DFT results

C<sub>12</sub>H<sub>13</sub>B<sub>2</sub>N (P-1, triclinic); r2SCAN+rVV10; ⟨q<sub>Bader</sub>⟩(C) 0.01 e; ⟨q<sub>Bader</sub>⟩(H) -0.19 e; ⟨q<sub>Bader</sub>⟩(B) 1.87 e; ⟨q<sub>Bader</sub>⟩(N) -1.33 e
β-GaS; r2SCAN+rVV10; bulk modulus 36 GPa; vs experiment: bulk modulus = 37 GPa
Sc5CoAg2 (Pbam); r²SCAN; ρλ figure of merit along the worst transport axis 36.9 ×10⁻¹⁶ Ω m²; current spin polarisation P -15 %
Rb<sub>3</sub>MnO<sub>3</sub> (P2<sub>1</sub>/c, monoclinic); r2SCAN+U; elastic constant C<sub>44</sub> 17.3 GPa; elastic constant C<sub>55</sub> 22.1 GPa; elastic constant C<sub>66</sub> 15.2 GPa; elastic constant C<sub>15</sub> 3.1 GPa; elastic constant C<sub>25</sub> -6.8 GPa; elastic constant C<sub>35</sub> 9.2 GPa
C<sub>4</sub>H<sub>14</sub>Br<sub>2</sub>N<sub>2</sub>NiO<sub>6</sub> (P2<sub>1</sub>/c, monoclinic); r2SCAN+U+rVV10; band-gap shift per unit pressure 20.7 meV/GPa; computed dE_g/d ln V -0.54 eV; volume scaling exponent of the magnetic moment -0.02; hydrostatic bulk modulus 26.1 GPa
Sc<sub>3</sub>Pd<sub>4</sub>Al<sub>2</sub> (P-3m1, trigonal); r²SCAN; unscreened Drude plasma energy 3.00 eV; minimum unscreened ħω_p over polarizations 2.47 eV; lowest-energy plasmon 12.88 eV; LSPR quality factor −ε′/ε″ (λ = 633 nm) 0.33; solar absorptance at zero transmittance 42 %; luminous transmittance T<sub>lum</sub> for a 10 nm thin film 42 %
K<sub>2</sub>SnI<sub>2</sub>Cl<sub>2</sub> (C2/m, monoclinic); r2SCAN+rVV10; density-of-states mass of conduction electrons 1.0 m_0; conduction band effective density of states N<sub>c</sub> at room temperature 2.6e+19 cm^-3; energy separation between the two lowest conduction bands 0.73 eV; m<sub>h</sub>* 1.0 m_0; valence-band density-of-states effective mass 2.0 m_0; effective density of states in the valence band at room temperature 7.2e+19 cm^-3
MnPtF<sub>6</sub> (R-3, rhombohedral); r2SCAN+U; highest spin moment in any atom-centred sphere 4.20 Bohr magnetons